Computed values

Calculations on the etch step *Cu + *Br → CuBr(g) (the Cu is an adatom, and takes Br from the terrace) on Cu(111) with 1.1 Br/nm² on the terrace (surface area of 0.88 nm² per cell) with r2SCAN+rVV10 yield a Cu-Br distance at the transition state (a bond that the reaction forms) of 3.12 Å, a Cu-Br distance at the transition state (a bond that the reaction breaks, shorter of two) of 2.52 Å, a Cu-Br distance at the transition state (a bond that the reaction breaks, longer of two) of 2.52 Å and a lower bound on the transition state's imaginary frequency of 29 cm-1.